Calculated properties

melt-quenched amorphous InGaZnO4 (quench rate 270 K/ps), O atom (bonded to 1 In and 2 Ga; to 2 Ga without the defect; 2.81 Å from the defect) at an O vacancy holding one H (charge +1; as H on metal; the missing O was bonded to 1 In and 2 Ga; nearest metals Ga at 1.8 Å, Ga at 2.0 Å, In at 2.5 Å, In at 3.2 Å and Zn at 3.2 Å)
functional: DFT (r2SCAN)
remark: not checked against measurements; a learned potential made the glass; includes a lasting rearrangement of the glass; without the cell's charged background, about 0.2 eV higher per unit of positive charge; with the core hole its sign may differ
initial-state O 1s core-level binding energy shift relative to the O average in the defect-free film: 0.07 eV
defect-induced initial-state shift in the O 1s binding energy of the same atom: -0.14 eV

amorphous In-Ga-Zn oxide (In:Ga:Zn = 2:2:1), O atom (bonded to 1 In, 1 Ga and 1 Zn; 3.88 Å from the defect) at interstitial H (charge +1; as a hydroxyl; nearest metals Ga at 2.4 Å, Zn at 2.6 Å, In at 2.7 Å, Ga at 2.8 Å and In at 2.9 Å)
functional: DFT (r2SCAN)
remark: not checked against measurements; a learned potential made the glass; without the cell's charged background, about 0.2 eV higher per unit of positive charge; with the core hole its sign may differ
initial-state O 1s core-level binding energy shift relative to the O average in the defect-free film: -0.29 eV
defect-induced initial-state shift in the O 1s binding energy of the same atom: -0.01 eV